DFT results

| Formula | Space group | System | Theory | Remark | Result |
|---|---|---|---|---|---|
| amorphous InGaZnO_x (In/Ga/Zn molar ratio 2/1/3) | - | Zn atom (bonded to 4 O; 3.04 Å from the defect) at interstitial H (charge -1; as H on metal; nearest metals Zn at 1.7 Å, In at 2.0 Å, Zn at 3.0 Å, In at 3.0 Å and Zn at 3.5 Å) | LAK on r2SCAN geometries | such values missed their lab check; a learned potential made the glass; usually not the lowest form at this charge | quadrupole coupling C_Q of ⁶⁷Zn -33.7 MHz |
| amorphous SiO₂ with 4.1×10¹⁴ OH/cm² | - | pentakis(dimethylamido)tantalum adsorbed on a full inhibitor layer of acetic acid (bound by AcOH + OH* → C2H3O2* + H2O; 3.4 per nm²), supercell area 1.45 nm², p_gas = 10 Pa | transition-state theory on HSE06-D3(BJ)//r2SCAN+rVV10 | not checked against measurements; one patch of a glass that a learned potential made; the slab has a lower form; with estimated vibrations | log10 of the equilibrium fractional coverage by the intact molecule, ignoring reactions (250 °C) -12.8 |
| transition state for the insertion reaction MoO₂Br₂ + SiF₂ → MoO₂(SiBrF₂)Br in the gas phase | - | reaction path with 2S+1 = 1 | ωB97X-D3(BJ) | - | magnitude of the imaginary frequency 65 cm-1; total Hirshfeld charge on the first reactant's atoms 0.05 e |
| Ga-doped, O-deficient tetragonal Hf₀.₅Zr₀.₅O₂ (P42/nmc) with Ga on 6.25% of cation sites and compensating vacancies on 1.56% of O sites | - | film constrained in plane to the (001) net of the polar phase, biaxially strained by -3%, own lowest-energy orientation, alloy modeled by one Hf₁₅Zr₁₅Ga₂O₆₃ SQS | r2SCAN+rVV10 | not checked against measurements | shortest edge of the pseudocubic cell 4.876 Å; middle edge of the pseudocubic cell 5.086 Å; longest edge of the pseudocubic cell 5.236 Å |
| unsupported 3-cation-layer (111) slab cleaved from ferroelectric o-HfO₂ (Pca21) | - | spontaneous polarization along c, positive termination takes up 1 OH⁻ and negative termination 1 H⁺, both per 45 Å² | HSE06 on r2SCAN+rVV10 geometries | not checked against measurements | surface energy (mean of both faces, relative to the crystal and free H2O at 0 K) 1.0 J/m²; energy relative to the bulk monoclinic (P21/c) phase and free H2O at 0 K 527.8 meV per cation; energy of the crystal that it was cut from relative to the bulk monoclinic (P21/c) phase 72.4 meV per cation; energy change from the bare film (per pair of charges put on the faces, taking up H2O, negative if favorable) -1.740 eV |
| Ta_6 cluster supported on a WS₂ monolayer | - | not reacted with the substrate | PBEsol | the same calculation in r2SCAN+rVV10 missed its lab check; rests on an intact structure that is metastable against reacting with the surface; the flat form isn't level | energy of the heaped or upright form less the flat-lying form -4.09 eV |
| aqueous cleavage of the B-O bond of B(OH)2-OH by H2O2 (keeping its O-O bond) | - | 3 added explicit waters, c(etchant) = 1 mol/L, along the associative path | PBE0-D3(BJ)/SMD//B3LYP-D4 | this method missed its lab check | Gibbs energy barrier at 25 °C (largest rise from the reactants or any minimum reached first) 56.9 kJ/mol; log10 of the Eyring rate per bond in s⁻¹ (25 °C, 1 mol/L of etchant) 2.8 |
| gaseous Ta(O)H2⁻ | - | singlet, anion of: dihydridooxotantalum | PBE0-D3(BJ)//ωB97X-D3(BJ) | a ground state's spin is unsure | electronic energy of the triplet relative to the singlet -0.08 eV |
| monoclinic ZrO₂ | P2₁/c, #14 | point defect B(Zr) | DD-RSH-CAM | this method missed its lab check on levels | emission width at 300 K (electron capture at charge 0) 0.78 eV |
| amorphous InGaZnO4 (cooled at 3 K/ps) | - | In atom (bonded to 5 O at 2.06 to 2.34 Å), defect-free, quenched sample 5 | r2SCAN with semicore states | such values missed their lab check, which had only other elements; a learned potential made the glass | quadrupole coupling C_Q of ¹¹⁵In 420 MHz |
| Ir | Fm-3m, #225 | Li_Ir at the ISF on the (111) plane | r2SCAN | - | Bader charge of Li (on the site nearest the fault plane) 0.85 e; distance from Li to its nearest atom (on the site nearest the fault plane) 2.696 Å; Bader charge of Li (far from the fault) 0.85 e; distance from Li to its nearest atom (far from the fault) 2.696 Å; relaxation volume (far from the fault) -2.7 Å³ |
| gaseous SnF3(OH) | - | name: trifluoro(hydroxo)tin | B2GP-PLYP-D3(BJ)//ωB97X-D3(BJ) | not checked against measurements | vertical ionization energy 13.21 eV; adiabatic ionization energy 12.13 eV; vertical electron affinity 1.14 eV; adiabatic electron affinity 2.08 eV; anion vertical detachment energy 3.73 eV |